Computed values

## Ag1 F4 Y1 (space group No. 123), holes
r2SCAN + SOC results
remark: The holes are so heavy that they may hop rather than move in bands, which the calculation assumes
Seebeck coefficient at 300 K (doping 1e+18 per cm³): 861 μV/K
Seebeck coefficient at 300 K (doping 1e+19 per cm³): 663 μV/K
Seebeck coefficient at 300 K (doping 1e+20 per cm³): 464 μV/K
Seebeck coefficient at 300 K (doping 1e+21 per cm³): 263 μV/K

## Ag1 Cu2 P1 S4 (space group No. 121), electrons
r2SCAN + SOC results
Seebeck coefficient at 600 K (doping 1e+18 per cm³): -518 μV/K
Seebeck coefficient at 600 K (doping 1e+19 per cm³): -332 μV/K
Seebeck coefficient at 600 K (doping 1e+20 per cm³): -201 μV/K
Seebeck coefficient at 600 K (doping 1e+21 per cm³): -106 μV/K

## RbMnF<sub>4</sub>·H<sub>2</sub>O (space group No. 15)
DFT-HSE06 results
electronic permittivity: 2.20
refractive index: 1.48
birefringence: 0.045
reflectance below the gap: 0.038
electronic polarisability: 7.79 Å³ per formula unit

## cubic GaMo<sub>4</sub>Se<sub>8</sub>
DFT-r2SCAN results
remark: has imaginary modes; without LO-TO splitting
highest zone-center phonon: 343 cm⁻¹